| Crystal | Space group | Case | Theory | Lowest zone-centre optic mode frequency (negative when imaginary) [cm⁻¹] |
|---|---|---|---|---|
| Sn2HfGeP4 | Cm, #8 | - | GGA-PBEsol | -57.92 |
| Co-Hf-Ga compound Co2HfGa | P4/mmm, #123 | +3% biaxial strain in the (001) plane, other dimensions held | GGA-PBEsol | 99.54 |